Calculated properties

formula, symmetry, system, functional, remark, result
scheelite-type CrO4Sr, -, "(0 0 1) surface plane, 6.1 Å thick film", r2SCAN+rVV10, -, CBM depth below vacuum 4.4 eV
Co5Pt3Ge4, Pm, -, SOGGA, doubtful: it includes the strain energy of another functional's geometry, alloy formation enthalpy from the Pnma parent compounds Co2Ge and Pt2Ge 65.53 meV per atom
1T-Se2Ti, -, "Fe substituting for Ti (Fe_Ti), substituted fraction x = 1/9", rev-vdW-DF2, -, ΔE_sub 3.0 eV
Co6HfZr2Si6, I4/mmm, "Bi substituting for Si (site 1 of 3), 4.17% Bi", HSE, -, electronic density of states near the Fermi level (within about 0.4 eV) 0.306 states/eV per atom
Ni6In2SnSb, P-6m2, "(11-20) surface, 8.3 Å film", PET-OMat-S (machine-learned potential), -, surface formation energy 1.1 J m⁻²
InSn3, "I4/mmm, No. 139", "Ge substituting for In (Ge_In), substituted fraction x = 1/8", r2SCAN+rVV10+SOC, -, ΔE_sub 0.6 eV
BrCl3Cs2Sn, "I4mm, No. 107", "(1 0 0) surface plane, 11.0 Å thick film", r²SCAN, -, calculated minimum vertical band gap 2.675 eV
GaPtSr, "P-6m2, No. 187", -, HSE, doubtful: it includes the strain energy of another functional's geometry, formation enthalpy -0.9 eV/atom
AgAl4Cu15, "P4/mmm, No. 123", -, MS-B86bl, doubtful: it includes the strain energy of another functional's geometry, formation enthalpy -0.2 eV/atom
Co6CuNi7, "P3m1, No. 156", "Zn substituting for Co (Zn_Co) (site 1 of 6), Zn doping level: 16.7%", r²SCAN, -, a 2.483 Å; c-axis length 28.33 Å; average distance from the dopant site to its 12 nearest neighbors 2.503 Å; atomic volume change ΔΩ/Ω_0 1.316 %
Cu7Pd3, "C2/m, No. 12", -, MEAM (force field), -, V/N 12 A^3/atom
CsHgLiSe2, "I-4m2, No. 119", "Co substituting for Li (Co_Li), substituted fraction x = 1/5", SOGGA, -, total magnetic moment per cell 2.073 μ_B; maximum local spin moment 1.838 μ_B
Co2ScTi, -, "slab model of the (110) surface, about 8 Å thick, with magnesium in place of the outermost scandium", GGA-PBEsol, -, average nearest-neighbour interatomic distance 2.450 Å; thickness d from the bottommost to the topmost atom 6.798 Å; d_NN between a substituted site and the rest of the film 2.786 Å
BLaPt3, "P4mm, No. 99", -, optB86b-vdW, -, formation enthalpy -0.9 eV/atom
Al2GaIn3N6, "C2, No. 5", "(1 0 0) surface plane, 5.0 Å thick film", MS0, -, ionisation energy 5.1 eV
Ag2Au2CuNi4, "C2/m, No. 12", -, MACE-MPA-0 (machine-learned potential), -, polycrystalline transverse sound velocity 1.889 km s⁻¹; elastic Debye temperature θ_D 261.0 K
Ag5Sn, "R32, No. 155", "Mg substituting for Ag (Mg_Ag) (next to 10 Ag and 2 Sn), substituted fraction x = 1/20", HSE, -, electronic density of states near the Fermi level (within about 0.4 eV) 0.233 states/eV per atom
CoNi2Si4V2, "P3m1, No. 156", -, MACE-MPA-0 (machine-learned potential), -, Hill shear modulus 54.60 GPa; modulus of elasticity (Hill average) 146.3 GPa; elastic stiffness coefficient c11 232.5 GPa; elastic stiffness coefficient c12 126.5 GPa; elastic stiffness coefficient c13 113.5 GPa; elastic stiffness coefficient c33 205.4 GPa
AsNb2Ta, "I-4, No. 82", -, r²SCAN, -, a 10.35 Å; c-axis length 5.165 Å; theoretical density 10.60 g/cm3; average nearest-neighbour interatomic distance 2.615 Å; minimum distance between any two atoms 2.609 Å
CrMo2W, "P4mm, No. 99", -, r²SCAN, -, a 3.086 Å; c-axis length 6.171 Å
CoY2Zn, "Fm-3m, No. 225", "(1 1 0) surface plane, 7.2 Å thick film", GGA-PBEsol, -, electronic density of states near the Fermi level (within about 0.2 eV) 0.885 states/eV per atom
Au2SbSr2, "Immm, No. 71", -, PET-MAD-S 1.6 (machine-learned potential), -, compression modulus 48 GPa
Ga2In3P3Sb2, "Cm, No. 8", "(0 1 0) surface plane, 6.3 Å thick film", HISS, -, CBM depth below vacuum 4.5 eV
CaP2Zr, "R3m, No. 160", "(11-20) surface plane, 5.7 Å thick film", HSE, -, ionisation energy 4.1 eV
AsAuSr, "P63/mmc, No. 194", "(11-20) surface plane, 4.5 Å thick film", HSE, -, calculated minimum vertical band gap 1.405 eV
IO2Ta, "Cmcm, No. 63", "two-dimensional crystal, thickness 1 layer", HSE06+D3, -, calculated minimum vertical band gap 1.997 eV
BaAgHgGa3, P63/mmc, -, HSE, -, calculated bandgap energy 0.0 eV
YZr5In6, Immm, -, GGA-PBEsol, -, V/N 22 A^3/atom
Ag5BiPd6, "Cmmm, No. 65", -, GGA-PBEsol, -, electronic density of states near the Fermi level (within about 0.4 eV) 0.353 states/eV per atom; Hill shear modulus 43.93 GPa; modulus of elasticity (Hill average) 120.0 GPa; ν_VRH 0.366; polycrystalline longitudinal sound velocity 4.175 km s⁻¹; polycrystalline transverse sound velocity 1.921 km s⁻¹
Hg2Mg3Se3Te2, Cm, -, r²SCAN, -, optical transition energy (median) 4.918 eV
MoGa3, P42/mnm, "neutral H interstitial, 32-atom cell", r²SCAN, -, largest displacement of a host atom 0.316 Å
Zn2Cr3O8, C2/m, -, PBEsol+SOC, -, electronic density of states near the Fermi level (within about 0.4 eV) 0.493 states/eV per atom; maximum local spin moment 2.109 μ_B; max. abs. orbital moment on a single atom 0.044 μ_B